DFT results

crystal, symmetry, system, method, remark, net magnetic moment μ [μB/atom]
LaCoSiP, #129, on the lattice of LaIrSiP, hybrid DFT (HSE06), -, 0.15
Ba2CrNbO6, #225, +1.6% uniaxial strain along [111], DD-r²SCANH, not the ground state, 0.30
NiCrSb2, #194, on the lattice of NiWSb2, SCAN, -, 0.83
FeCo5Li2, #139, -1.6% uniaxial strain along [100], DFT (r2SCAN), -, 1.35
PtMn, P4/mmm, "+2.25% uniaxial strain along [100], other dimensions held", hybrid DFT (HSE06), -, 0.00
WCo2, #227, spins ferromagnetic, DFT (PBEsol), -, 0.11
Mn2FePtNi8, #8, -1.6% biaxial strain in the (100) plane, DFT (r2SCAN), -, 1.35
UWB4, Cmmm, -, AM05+SOC, doubtful, 0.01
NiCo2Ir2ZnGa2, #99, -, DFT (PBEsol), -, 0.30
Fe2NiB, #82, -, DFT (PBEsol), -, 0.96
Cs4CrSe4, #121, -, hybrid DFT (HSE06), -, 0.22
Ti3PtO, #221, -, DFT (PBEsol), doubtful, 0.14